LAK on r2SCAN geometries predicts that a Zn atom (neighbours O at 1.97, 1.98, 2.07 and 2.10 Å; nearest metal Ga at 2.83 Å; 4.38 Å from the defect) at an O vacancy (charge +1; the missing O was bonded to 1 In, 1 Ga and 2 Zn; nearest metals Ga at 1.6 Å, Zn at 2.1 Å, In at 2.3 Å, Zn at 2.7 Å and Ga at 3.4 Å) in melt-quenched amorphous InGaZnO$_{4}$ (quench rate 270 K/ps) (remark: a learned potential made the glass; the structure isn't a minimum in HSE06; this form is never the stable one in HSE06) has a l = 0 component of the spin population in the atom's PAW augmentation sphere of 0.002 electrons, a l = 1 projected spin population in the atom's PAW augmentation sphere of 0.000 electrons and a net spin of d character in the atom's projector augmented-wave sphere of 0.002 electrons.